Calculated properties

Task: estimate the r²SCAN, harmonic result for Ca7Si16O39 (R3).
Answer: lowest optical phonon at Γ (negative if imaginary) by r2SCAN 47 cm⁻¹, highest phonon at Γ without the LO shift by r2SCAN 1248 cm⁻¹, lowest phonon among the waves that double the cell (negative if imaginary) by r2SCAN 41 cm⁻¹, most imaginary phonon (negative, or 0 if there is none) by r2SCAN 0 cm⁻¹, top of the phonon spectrum by r2SCAN 1266 cm⁻¹ and mean phonon frequency by r2SCAN 502 cm⁻¹

Task: estimate the an independent-particle absorption spectrum (r²SCAN+U, shifted to HSE06's gap) result for manganese iron titanium oxide (MnFe2TiO6) (R3) (gap: HSE06, wavelength: 589, thickness: 30).
Answer: theoretical height of the onset of absorption above the band gap 0.06 eV, refractive index at 589 nm 3.03 and birefringence at 589 nm 0.133

Q: What does Boltzmann equation in PET-OMat, on a structure that the potential relaxed and DFT didn't give for silver copper vanadium oxide (AgCuVO4) (Pnma) (temperature: 300)?
A: The mean lattice thermal conductivity at 300 K by the Boltzmann equation in a learned potential is 1.10 W/(m K), the lattice thermal conductivity in its best direction at 300 K by the Boltzmann equation in a learned potential is 1.28 W/(m K), the lattice thermal conductivity in its worst direction at 300 K by the Boltzmann equation in a learned potential is 0.97 W/(m K), the ratio of the best direction's lattice thermal conductivity to the worst's at 300 K by the Boltzmann equation in a learned potential is 1.31, the mean lattice thermal conductivity with one isotope of each element at 300 K by the Boltzmann equation in a learned potential is 1.10 W/(m K) and the mean width of the phonons, as a share of their frequency, at 300 K by the Boltzmann equation in a learned potential is 5.77 %.

Task: estimate the r2SCAN result for scandium aluminum nitride (ScAl5N5) (P3m1).
Answer: width of the hyperbolic range of photon energy 0.01 eV, chroma C* 9, lightness L* 48, redness a* -9, yellowness b* 1 and least plasma energy over polarisations 0.00 eV

Q: What does r2SCAN give for the Mg-Ag-Zn compound MgAg4Zn3 (Im-3m)?
A: The theoretical band gap is 0.00 eV.

Q: What does r²SCAN+rVV10 give for cobalt arsenic sulfide (Pmn2_1)?
A: The magnetic moment is 0.00 μB per atom.

Q: What does r2SCAN give for SrBi3 (C2/m)?
A: The volume is 37.1 Å³ per atom.

Q: What does r²SCAN+rVV10 give for the (100) face of lutetium hafnium sulfide (Lu2HfS5) (C2/m)?
A: The surface energy is 0.39 J/m².

Task: estimate the HSE06 result for Cs4B6Sb11 (C2/m).
Answer: theoretical least direct gap 0.91 eV and density 4.27 g/cm³

Task: estimate the r2SCAN result for zinc beryllium telluride (ZnBe3Te4) (C2).
Answer: volume 24.0 Å³ per atom

Q: What does r2SCAN give for the (211) face of NaCl-type manganese mononitride?
A: The work function is 4.71 eV.

Q: What does PBEsol, with HSE06's band energies give for indium aluminum antimonide (InAlSb2) (I-42d) (carriers: holes)?
A: The hole mobility from full matrix elements, along the best axis is 500 cm²/(V s), the hole mobility in the basal plane, where the crystal is tetragonal, trigonal or hexagonal is 500 cm²/(V s), the hole mobility along c, where the crystal is tetragonal, trigonal or hexagonal is 500 cm²/(V s), the weighted hole mobility, the mobility times the density-of-states mass to the power 3/2 is 170 cm²/(V s), the momentum relaxation time of holes is 100 fs and the size of the Seebeck coefficient with 10¹⁸ holes per cm³, by that model is 380 μV/K.

Task: estimate the r2SCAN result for La8Ti3W13O51 (P3m1).
Answer: resistivity times mean free path 35.3 10⁻¹⁶ Ω m², resistivity times mean free path, along the best axis 23.5 10⁻¹⁶ Ω m² and spin polarisation of the current, negative for the minority spin 0.00 %

Task: estimate the r2SCAN result for the (331) face of Dy-Rh-Cu compound Dy2RhCu (Fm-3m).
Answer: work function 3.17 eV

Task: estimate the r2SCAN result for thallium tantalum niobium oxide (Tl2Ta3NbO11) (C2/c).
Answer: formation energy -2.69 eV per atom

Q: What does HSE06 give for ScAlCO (P-3m1)?
A: The least vertical distance from the electrons' band to the next, near its edge, in HSE06, up to 5 eV is 0.15 eV and the limited density-of-states mass of the electrons in HSE06 is 1.92 mₑ.

Task: estimate the r²SCAN+rVV10 result for actinium indium telluride (Ac5InTe4) (I4/m).
Answer: density 7.67 g/cm³, energy above competing phases -1 meV/atom, cohesive energy 4.73 eV/atom and states at Fermi level 0.39 per eV per atom

Q: What does r²SCAN+rVV10, for the best-conducting or the mean polarisation give for Rb3Cu5Se5 (Imm2)?
A: The energy of the lowest plasmon for the best-conducting or the mean polarisation is 1.49 eV.

Q: What does r²SCAN with the coupling to phonons give for TaPt2 (Cmcm)?
A: The Sommerfeld coefficient γ in r2SCAN is 3.48 mJ/(mol K²).

Task: estimate the r²SCANh result for BaSrZr2S6 (Pmc21).
Answer: formation energy -2.15 eV per atom

Q: What does Boltzmann equation in the hybrid HSE06 give for BaGeSi (Pmn21) (temperature: 300)?
A: The mean lattice thermal conductivity at 300 K by the Boltzmann equation in HSE06 is 1.00 W/(m K), the lattice thermal conductivity in its worst direction at 300 K by the Boltzmann equation in HSE06 is 0.87 W/(m K), the ratio of the best direction's lattice thermal conductivity to the worst's at 300 K by the Boltzmann equation in HSE06 is 1.30, the mean width of the phonons, as a share of their frequency, at 300 K by the Boltzmann equation in HSE06 is 2.80 % and the share of the lattice thermal conductivity that is tunnelling between modes at 300 K by the Boltzmann equation in HSE06 is 10.55 %.

Task: estimate the r2SCAN result for α-dibasic lead sulfate.
Answer: magnetic moment 0.00 μB per atom

Task: estimate the phonons at Γ and the response to a field (r²SCAN+U) result for strontium copper oxide (Sr5Cu2O8) (I4/mmm).
Answer: static permittivity, as AMSET was given it 13.9 and polar phonon's effective energy 44 meV

Q: What does r²SCAN+rVV10 give for the Zr-Tl compound Zr3Tl (Pm-3m)?
A: The density is 8.98 g/cm³, the cohesive energy is 5.25 eV/atom and the states at Fermi level is 0.725 per eV per atom.

Task: estimate the r²SCAN's bands fitted to HSE06's (with spin-orbit coupling) result for silver scandium selenide (AgScSe2) (R-3m) (temperature: 600, bands: hse06, doping: 21).
Answer: band gap of the bands used, in HSE06 with spin-orbit coupling, negative for an overlap 1.79 eV

Q: What does r2SCAN give for dicobalt silicide (Pnma)?
A: The formation energy is -0.32 eV per atom.
Experimentally, it has a formation enthalpy of -114 kJ/mol (298 K).

Q: What does r2SCAN give for the Sr-Pd compound Sr3Pd (Pnma)?
A: The formation energy is -0.35 eV per atom.

Task: estimate the r²SCAN+rVV10 result for rhenium trioxide fluoride (P2/c).
Answer: shear modulus 13 GPa and Young's modulus 32 GPa

Q: What does r2SCAN give for Hf2ZrTiN4 (R-3m)?
A: The volume is 11.2 Å³ per atom.

Q: What does a learned potential, Reuss's bound at 300 K, on a structure that the potential relaxed and DFT didn't give for lithium titanium nitride (LiTi3N4) (Cmmm)?
A: The Reuss bulk modulus at 300 K by a learned potential is 231.7 GPa.

Task: estimate the r2SCAN result for antiperovskite Ti3AlN.
Answer: magnetic moment 0.00 μB per atom

Q: What does r2SCAN give for zinc lead phosphide (ZnPbP8) (P2_1/m)?
A: The density is 4.04 g/cm³, the energy above competing phases is 55 meV/atom and the cohesive energy is 3.22 eV/atom.